We ran ωB97M-V/SMD//B3LYP-D4 on the intermediate in the aqueous cleavage of the Mo-N bond of MoO2(OH)-NHMoO2OH (a cluster model of the oxidised surface of a nitride of Mo) by HF with H3O⁺ (3 further explicit waters, etchant at 1 mol/L, its parts already together, a path on which the metal first binds the new group; at this point: with the bond whole and a new group other than water on the metal) and found that its WBI of the Mo–N bond to the leaving group is 0.48, its intrinsic atomic orbital partial charge on the central molybdenum atom is 1.91 e, its charge of the departing N atom in the intrinsic atomic orbital basis is -0.91 e and its Mo-F Wiberg bond order (new bond) is 0.60.